Simulation summary

Al(CH3)2Cl adsorbate on D0₂₃-type ZrAl3(110), Al termination was studied in rev-vdW-DF2 (remark: some starts fell apart, so it may be short-lived), where its zero-point energy change on adsorption equals 0.01 eV, its net Bader charge on the adsorbate equals -1.05 e, its work function change on adsorption (one adsorbate per 1.47 nm²) equals 0.06 eV and its highest harmonic wavenumber of the adsorbate equals 3008 cm-1.